DFT results

[HISS] interstitial oxygen in amorphous indium gallium zinc oxide (In:Ga:Zn = 2:3:1), at a site where it rests at charge 0 as a peroxide ion, with O bonded to Ga at 2.06 Å, Ga at 2.24 Å, In at 2.28 Å, and O bonded to In at 2.19 Å, In at 2.45 Å, Fermi level at the conduction band minimum, against ½O2 (remark: a learned potential made the glass; not checked against measurements, and a related check on crystals missed; one site in one model): formation energy (charge 0) = 0.24 eV, formation energy (charge -2) = -1.95 eV
[PBE0-D3(BJ)/SMD//B3LYP-D4] aqueous-phase H2O2 oxidation of the Si(SiH3)(OH)2-SiH3 cluster model of Si at its Si-Si bond, stepwise oxidation mechanism, 3 additional explicit waters, etchant concentration 1 mol/L (remark: this method missed its lab check; in ωB97M-V/SMD it lies below a neighboring minimum, so is no barrier from that side): Gibbs energy of the first transition state relative to the separated reactants (Si-O forms and H transfer, 25 °C) = 65.1 kJ/mol
[r2SCAN+rVV10] TiN(111):F (one F in each N site of the next layer to grow), aniline adsorbed, in-plane cell area 0.93 nm² (remark: not checked against measurements): molecular adsorption energy (negative if bound) = -0.57 eV
[HSE06 ΔSCF on r2SCAN+rVV10 geometries] clean (-111)-oriented monoclinic ZrO2 surface, B atom (in B2H6; bonded to 3 H, and to O of the surface) of reacted B2H6 (rearranged), surface coverage 0.75 nm⁻² (remark: not checked against measurements; other products may be lower): core-level B 1s binding-energy shift (relative to B bonded to 4 H and B in gaseous B2H6) = -1.25 eV
[scalar-relativistic CCSD(T)] neutral Fe atom interacting with a neutral Os atom in vacuum, ΔE = E_pair − ΣE_atom, lowest electronic state identified (remark: not checked against measurements; lacks spin-orbit coupling, which matters here; less sure, as one determinant describes the pair poorly): interaction energy (1.4 Å apart) = 14.65 eV, interaction energy (1.5 Å apart) = 8.088 eV, interaction energy (1.6 Å apart) = 4.295 eV, interaction energy (1.8 Å apart) = -0.017 eV, interaction energy (2 Å apart) = -1.199 eV
[ωB97M-V without VV10//ωB97X-D3(BJ)] gaseous WO2Br2, name: dibromodioxotungsten (remark: not checked against measurements): mean static electronic polarizability = 12.7 Å³
[DFT (PBEsol)] polar o-ZrO2 with 12.5% of the cations replaced by Ti, (111) film, 0% biaxial strain, one Zr28Ti4O64 SQS (remark: not checked against measurements): mean static permittivity (at fixed strain) = 32.0, static permittivity normal to the film (at fixed strain) = 30.4, mean optical permittivity = 5.77, static permittivity along the long axis a (at fixed strain) = 25.6, static permittivity along b (at fixed strain) = 34.9, static permittivity along the polar axis c (at fixed strain) = 35.3
[RPBE//rev-vdW-DF2] atomic N adsorbed on Si-terminated TaSi2(10-12) (remark: the same calculation in rev-vdW-DF2 missed its lab check; the surface itself rearranges): formation energy (against NH3(g) and H2(g)) = -0.08 eV